| Formula | Space group | Case | Method | Remark | Result |
|---|---|---|---|---|---|
| monoclinic Sn$_3$Si$_2$ | Cm, monoclinic | Al replacing Si (Al$_\text{Si}$) (next to 1 Si and 3 Sn), substituted fraction x = 1/12 | MVS | - | density of states within about 0.4 eV of the Fermi level 0.133 states/eV per atom |
| tetragonal Ba$_8$La | I4/mmm, tetragonal | neutral Ba monovacancy (V$_\text{Ba}$) (next to 11 Ba and 1 La), supercell of 27 atoms | DFT (r2SCAN) | - | density of states within about 0.4 eV of the Fermi level 1.828 states/eV per atom |
| tetragonal Y$_8$Si$_5$As | I-4, tetragonal | neutral Si monovacancy (V$_\text{Si}$) (site 2 of 2), supercell of 28 atoms | hybrid DFT (HSE06) | - | density of states within about 0.4 eV of the Fermi level 0.622 states/eV per atom |
| trigonal Hf$_2$Ta$_3$VC$_6$ | P3m1, trigonal | neutral Ta monovacancy (v$_\text{Ta}$) (site 2 of 3), supercell of 48 atoms | DFT (PBEsol) | - | density of states within about 0.4 eV of the Fermi level 0.287 states/eV per atom |
| tetragonal Pd$_5$Se$_8$ | I-4m2, tetragonal | - | r2SCAN+SOC | - | density of states within about 0.4 eV of the Fermi level 0.411 states/eV per atom |
| trigonal KBa$_3$Ru$_2$O$_9$ | P-3m1, trigonal | S replacing O (S$_\text{O}$) (5-fold site), substituted fraction x = 1/18 | DFT (r2SCAN) | not the ground state | density of states within about 0.4 eV of the Fermi level 0.336 states/eV per atom; largest spin moment on one atom 1.493 μB |
| Be2SnPbSb4 | I-4 | - | r2SCAN+D3(BJ) | - | density of states within about 0.4 eV of the Fermi level 0.096 states/eV per atom |
| tetragonal ScFe$_4$P$_2$ | P4$_2$/mnm, tetragonal | - | hybrid DFT (HSE06) | - | density of states within about 0.4 eV of the Fermi level 0.297 states/eV per atom; spin polarisation near the Fermi level -44.78 %; largest spin moment on one atom 2.740 μB |